| compound | symmetry | functional | enthalpy of formation [eV atom⁻¹] | experiment |
|---|---|---|---|---|
| GdPd3Si2 | Imma | DFT-r2SCAN | -0.82 | - |
| RaSrI4 | P21 | HSEsol | -1.91 | - |
| ReVSr$_{2}$O$_{6}$ | Fm-3m | DFT-r2SCAN | -2.70 | - |
| CsRb2BiF6 | R3 | DFT-PBEsol | -2.64 | - |
| Mn$_{2}$YGeC | Cmcm | DFT-r2SCAN | -0.45 | - |
| SiONH | Ima2 | DFT-PBE | -1.45 | - |
| Na6OTe2 | P-3m1 | DFT-r2SCAN | -1.18 | - |
| Fe$_{3}$O$_{4}$ (triiron tetraoxide) | Imma | PBE+U | -1.65 | Fe3O4 (cubic, Fd-3m): formation enthalpy = -1118 kJ/mol |
| In$_{2}$Y | P6$_{3}$/mmc | DFT-r2SCAN | -0.54 | - |
| Sr$_{14}$O$_{30}$ | P-1 | DFT-r2SCAN | -1.97 | - |
| LaLi$_{3}$I$_{6}$ | C2 | r2SCAN+rVV10 | -1.49 | - |
| Co$_{2}$YCaO$_{6}$ | Amm2 | DFT-r2SCAN | -2.26 | - |
| Tl$_{3}$Ca | Pm-3m | DFT-r2SCAN | -0.29 | - |
| GaKGe$_{2}$S$_{6}$ | P1 | r2SCAN+rVV10 | -0.78 | - |
| Au$_{2}$La | Imma | DFT-PBE | -0.82 | - |
| K2VAsO5 | Pmc21 | DFT-r2SCAN | -2.16 | - |